Simulation summary

PBE0-D3(BJ)//ωB97X-D3(BJ) run on gas-phase dissociation VCl3(NHMe) → VCl3 + NHMe (remark: not checked against measurements) finished: 0 K bond dissociation energy = 2.77 eV
r2SCAN+rVV10 run on Ge(111), with one H on each top Ge atom, etch step (*Ge)3GeH + HF(g) + HF(g) → (*Ge)3GeF + HF(g) + H2(g) (HF replacing H, with a second HF as the proton's relay), 1.25 nm² cell finished: transition-state imaginary frequency ν‡ (lower limit) = 670 1/cm
HSE06-D3(BJ)//r2SCAN+rVV10 run on Si(100)-(2×1) with H-Si-Si-H surface dimers (one H per dimer atom), reaction Si-H* + MoO2Cl2 → Si-MoO2Cl* + HCl (with one of its O inserted into a bond of the surface), 1.18 nm² cell (remark: r2SCAN+rVV10 missed its lab check on barriers; a spin crossing wasn't calculated; a structure isn't fully relaxed; other bonds change too; the saddle may be that of another motion) finished: transition-state level, with the zero of energy at the separated reactants = 0.43 eV, largest on-path barrier, referenced to a local minimum along the path = 1.03 eV
ωB97M-V/C-PCM//B3LYP-D4 run on the aqueous cleavage of the Ge-O bond of Ge(OH)2F-OSiH3 (a cluster model of SiGe's oxide) by water, 3 further explicit waters, in pure water, associative path (remark: this method missed its lab check; the change with temperature is unreliable) finished: log10(k_Eyring/s⁻¹) per bond at 80 °C in pure water = 8.1, log10(k_Eyring/s⁻¹) per bond at 160 °C in pure water = 7.4
PBEsol run on GaN, layered hexagonal, buckling suppressed by constraint, Sb dopant on 4.17% of cation sites, stress-free, one quasi-random Ga46Sb2N48 cell (remark: not checked against measurements) finished: relative energy (wurtzite phase = 0) = 462.8 meV per formula unit
rev-vdW-DF2 on r2SCAN+rVV10 geometries run on one lithium atom on an unsupported, defect-free monolayer of 1H-MoSe₂ (remark: not checked against measurements) finished: E_b for penetration through the sheet, from the landing site = 2.84 eV
transition-state theory on rev-vdW-DF2//r2SCAN+rVV10 run on bare W(110), reaction AlMe2(OiPr) → AlC4H10O* + CH3* (AlMe2(OiPr) = isopropoxodimethylaluminium) at a full inhibitor layer of acetylacetone (enol) (bound by Hacac → C5H7O2* + ½ H2; 2.7 per nm²), 1.48 nm² cell, gas at 10 Pa (remark: not checked against measurements; from a constrained structure, not a true saddle; with estimated vibrations) finished: log10 of the rate constant from the adsorbed state in s⁻¹ at 250 °C = -7.0
PBEsol + Landauer transport run on Co at the Σ7 (213̄0)[0001] STGB in hcp Ru, substituting for Ru, 3.28 solute atoms per nm² (remark: the same calculation in r2SCAN missed its lab check on pure metals' clean boundaries; what a magnetic solute adds depends strongly on the functional; the functionals differ on the solute's moment; may not be converged) finished: RA of the spin-up channel alone = 1.11 fΩ m², spin-down specific resistance = 1.27 fΩ m²